First-principles data

At the DFT (LDA) level, monolayer α-In2Se3 (ε_xx = ε_yy = -1%, uniform P → −P switching in a fixed cell) (remark: not checked against measurements) shows a switching barrier of 29.70 meV per 5-atom cell.